Pb2TeSe [Pmma]
functional: r²SCAN-L
energy relative to the composition-weighted average of PbTe and PbSe in their Cmcm forms: 33.03 meV/atom

Pb4TeSe3 [C2/m]
functional: B1WC
remark: doubtful: it includes the strain energy of another functional's geometry
energy relative to the composition-weighted average of PbTe and PbSe in their Cmcm forms: 14.12 meV/atom